First-principles data

dissociation of adsorbed MoO2Br2 into adsorbed MoOBr2 and O on H-precovered Mo(110) (5.3 H atoms per nm²), A = 1.12 nm² by harmonic transition-state theory on RPBE//rev-vdW-DF2 (remark: it may split as it lands; the barrier may be too high, as the path starts above the reactants' lowest state; may be too fast, as any rise to the separated fragments isn't counted) => log10(kf/s⁻¹) at 200 °C 6.9, log10(kf/s⁻¹) at 300 °C 8.0, log10(kf/s⁻¹) at 400 °C 8.7
reaction Ru(dmbd)(CO)* → Ru(CO)* + dmbd* on Ru(0001), dmbd: 2,3-dimethylbutadiene by harmonic transition-state theory on r2SCAN+rVV10//rev-vdW-DF2 (remark: the same calculation in rev-vdW-DF2 missed its lab check on barriers; no saddle, as the path falls straight to the products) => log10(kf/s⁻¹) at 200 °C 5.4, log10(kf/s⁻¹) at 300 °C 6.6, log10(kf/s⁻¹) at 400 °C 7.5, log₁₀(k_−1/s⁻¹), reverse step, per site with θ = 1 for each reacting adsorbate, T = 300 °C 7.0